DFT results

* corkite (PbFe3(PO4)(SO4)(OH)6): r2SCAN+U average on-site IFC (Pb) 62 N/m, average on-site IFC (Fe) 276 N/m, average on-site IFC (H) 248 N/m, average on-site IFC (P) 962 N/m, average on-site IFC (S) 1198 N/m, average on-site IFC (O) 356 N/m